Hg3STe2 (space group #5); HSE06; computed widest band gap in the vicinity of the Fermi level: 1.575 eV; computed energy gap between occupied and unoccupied states: 1.575 eV
WPtSrO6 (space group #149); HSE06; computed widest band gap in the vicinity of the Fermi level: 3.472 eV; computed energy gap between occupied and unoccupied states: 3.472 eV
Al2BAs3 (space group #44), Se(As) center (next to 2 Al and 2 B), 1 out of 27; HSE06; computed widest band gap in the vicinity of the Fermi level: 0.776 eV; computed energy gap between occupied and unoccupied states: 0.535 eV; net μ_spin per cell: 1 μ_B; largest on-site spin moment: 0.244 μ_B
ZnCd4MgTe6 (space group #156), Tl(Cd) center (site 3 of 4), 1 out of 12; LDA (remark: doubtful); computed widest band gap in the vicinity of the Fermi level: 0.276 eV
SnLa2SrO6 (space group #14), Nb(Sn) center, 1 out of 4; HSE06; computed widest band gap in the vicinity of the Fermi level: 2.224 eV; computed energy gap between occupied and unoccupied states: 1.519 eV; net μ_spin per cell: 1 μ_B; largest on-site spin moment: 0.506 μ_B
InSc5YN7 (space group #8); rMS-RPBEl; computed widest band gap in the vicinity of the Fermi level: 0.837 eV; computed energy gap between occupied and unoccupied states: 0.837 eV
SnSb2Te4 (space group #166), Ga(Sb) center, 1 out of 8; HSE06 (remark: doubtful); computed widest band gap in the vicinity of the Fermi level: 0.248 eV
AlScY6N8 (space group #10), Vac(N)^{0} center (site 1 of 4), 32-atom supercell; HSE06; computed widest band gap in the vicinity of the Fermi level: 0.689 eV; computed energy gap between occupied and unoccupied states: 0.000 eV
InSrP (space group #156); PBEsol; computed widest band gap in the vicinity of the Fermi level: 0.543 eV; computed energy gap between occupied and unoccupied states: 0.543 eV
Ga3In3PAs5 (space group #8); SCAN0; computed widest band gap in the vicinity of the Fermi level: 1.736 eV; computed energy gap between occupied and unoccupied states: 1.736 eV
VNaO2F2 (space group #4), Ta(V) center, 1 out of 4; DD-RSH-CAM; computed widest band gap in the vicinity of the Fermi level: 6.512 eV; computed energy gap between occupied and unoccupied states: 6.512 eV
Ba3CaTa2O9 (space group P-3m1), S substituting for O (next to 1 Ta), 11.1% S; HSE06; computed widest band gap in the vicinity of the Fermi level: 3.757 eV; computed energy gap between occupied and unoccupied states: 3.757 eV
HgZnS2 (space group Pm), neutral S vacancy (site 5 of 6), 24-atom cell; TASK; computed widest band gap in the vicinity of the Fermi level: 0.920 eV; computed energy gap between occupied and unoccupied states: 0.920 eV
Sn3Ge4Se2Te5 (space group Cm); PBE0-1/3 (remark: doubtful); computed widest band gap in the vicinity of the Fermi level: 0.976 eV; computed energy gap between occupied and unoccupied states: 0.976 eV
AlGa2ScN4 (space group #6), Hf(Sc) center, 1 out of 4; HSE06 (remark: doubtful: the moment doesn't fit the electron count, so bands are partly filled on this k-mesh); computed widest band gap in the vicinity of the Fermi level: 3.650 eV; computed energy gap between occupied and unoccupied states: 0.000 eV; net μ_spin per cell: 0.750 μ_B; largest on-site spin moment: 0.143 μ_B
NbCsP2O8 (space group #12), Cu(i)^{0} center, 36-atom supercell; HSE06 (remark: doubtful: a hybrid seldom loses a moment, so this one has probably kept a false state from its start); computed widest band gap in the vicinity of the Fermi level: 3.145 eV; computed energy gap between occupied and unoccupied states: 0.000 eV; net μ_spin per cell: 0.000 μ_B; largest on-site spin moment: 0.006 μ_B
MoW3S7Se (space group #6), W(i)^{0} center, 24-atom supercell; HSE06 (remark: doubtful: the cells may differ in a second way, such as a distortion that only some of them made, so their differences needn't come from the stated change); computed widest band gap in the vicinity of the Fermi level: 0.299 eV; computed energy gap between occupied and unoccupied states: 0.000 eV
Ba6Ge2O (space group #14); HISS (remark: doubtful); computed widest band gap in the vicinity of the Fermi level: 0.368 eV; computed energy gap between occupied and unoccupied states: 0.368 eV
silicon (space group #11), B(Si) center (site 7 of 9), 1 out of 36; HSE06; computed widest band gap in the vicinity of the Fermi level: 1.252 eV; computed energy gap between occupied and unoccupied states: 0.000 eV [measured: undoped Si (Fd-3m): band gap = 1.11 eV (300 K)]
Pb7SSe4Te2 (space group #12), Li(i)^{0} center, 42-atom supercell; HSE06; computed widest band gap in the vicinity of the Fermi level: 0.825 eV; computed energy gap between occupied and unoccupied states: 0.000 eV
YNaK2I6 (space group #146); LDA; computed widest band gap in the vicinity of the Fermi level: 3.295 eV; computed energy gap between occupied and unoccupied states: 3.295 eV
AgH2SO5 (space group P-1); LDA (remark: doubtful: the cells may be in different spin or electronic states, so their differences needn't come from the stated change); computed widest band gap in the vicinity of the Fermi level: 3.329 eV
AlInCaS4 (space group #63), Ca(In)^{0} center, 28-atom supercell; TM; computed widest band gap in the vicinity of the Fermi level: 1.808 eV; computed energy gap between occupied and unoccupied states: 0.000 eV
Zn2SeTe (space group Cm); HSE06; computed widest band gap in the vicinity of the Fermi level: 1.997 eV; computed energy gap between occupied and unoccupied states: 1.997 eV [measured: ZnSe0.5Te0.5 (alloy, F-43m): band gap = 2.12 eV]
rubidium hexafluorogermanate (space group #186), Vac(Ge)^{0} center, 36-atom supercell; PBEsol (remark: doubtful: the cell, or its vacuum, may be too small for this result); computed widest band gap in the vicinity of the Fermi level: 3.886 eV; computed energy gap between occupied and unoccupied states: 1.011 eV
CaLaAsSe (space group R3m), neutral La-on-Ca antisite, 28-atom cell; r2SCAN; computed widest band gap in the vicinity of the Fermi level: 0.967 eV; computed energy gap between occupied and unoccupied states: 0.000 eV
Sr2LiSiO4F (space group #11), Sn(Si) center, 1 out of 4; evGW0@r2SCAN; computed widest band gap in the vicinity of the Fermi level: 5.990 eV; computed energy gap between occupied and unoccupied states: 5.990 eV
NiCdC2O6 (space group #148), Vac(Cd)^{0} center, 40-atom supercell; PBEsol; computed widest band gap in the vicinity of the Fermi level: 0.777 eV; computed energy gap between occupied and unoccupied states: 0.019 eV
Au4FBr3 (space group Cmm2), neutral Au vacancy (next to 1 F), 32-atom cell; TM; computed widest band gap in the vicinity of the Fermi level: 1.455 eV; computed energy gap between occupied and unoccupied states: 0.000 eV
Zn8S5Se3 (space group #25); HSE06; computed widest band gap in the vicinity of the Fermi level: 2.517 eV; computed energy gap between occupied and unoccupied states: 2.517 eV
orthorhombic perovskite GaYO3, P(O) center (4-fold site), 1 out of 24; HSE06; computed widest band gap in the vicinity of the Fermi level: 2.041 eV; computed energy gap between occupied and unoccupied states: 2.041 eV; net μ_spin per cell: 1 μ_B; largest on-site spin moment: 0.419 μ_B
Al3InP3As (space group #5), Vac(In)^{0} center, 48-atom supercell; PBEsol; computed widest band gap in the vicinity of the Fermi level: 0.486 eV; computed energy gap between occupied and unoccupied states: 0.000 eV